Computed values

Within ωB97M-V/SMD//B3LYP-D4 with no outer waters, [Ru(H₂PO₄)(OH)₃(H₂O)₂]⁰(aq) (octahedral, triplet, ligand bound by 1 phosphoryl O, protonated at phosphoryl O ×2; ligand, in any protonation state: phosphate) is found to have a Wiberg bond order from Ru to the ligand's phosphoryl O of 0.41, a lowest Wiberg bond order from Ru to hydroxide of 0.62, a highest Wiberg bond order from Ru to hydroxide of 0.80, a lowest Wiberg bond order from Ru to water of 0.25 and a highest Wiberg bond order from Ru to water of 0.27.
The nitrogen–arsenic complex (N_O–As_Ge) in rutile GeO₂ (No. 136) (ground-state structure at each charge state q) was studied in HSE (remark: not checked against measurements), where its change in formation energy at a hydrostatic volume change of -1.5% (charge 0) equals 14 meV, its change in formation energy at a hydrostatic volume change of +1.5% (charge 0) equals -16 meV, its change in formation energy at -2% biaxial strain in the (001) plane (charge 0) equals 34 meV, its change in formation energy at +2% biaxial strain in the (001) plane (charge 0) equals -60 meV, its change in formation energy at -1% strain under uniaxial stress along [100] (charge 0) equals 6 meV and its change in formation energy at +1% strain under uniaxial stress along [100] (charge 0) equals -6 meV.
Within LAK on r2SCAN geometries, GaP (F-43m) with Ge on 3.12% of the Ga sites (7.7×10²⁰ cm⁻³) (periodic array of neutral dopants, at the undoped r2SCAN lattice, no spin-orbit coupling) (remark: not checked against measurements; its carriers are neither clearly free nor bound) is found to have a computed mean energy of the majority-spin impurity band in the gap (above the valence band edge) of 2.20 eV, a computed bottom of the majority-spin impurity band in the gap (above the valence band edge) of 1.83 eV, a computed top of the majority-spin impurity band in the gap (above the valence band edge) of 2.34 eV, a filling of the majority-spin impurity band in the gap of 71 %, a share on Ge of the majority-spin impurity band in the gap of 25 % and a share on Ge's neighbors of the majority-spin impurity band in the gap of 36 %.
an extra Ge atom in amorphous Ta40W35Si25 (relaxed from the largest voids, mean over sites) was studied in PBEsol on r2SCAN geometries (remark: the same calculation in r2SCAN missed its lab check; a learned potential made the glass; the glass settled further at some sites; single hops understate the barrier to diffusion), where its barrier of the easiest single hop equals 1.41 eV.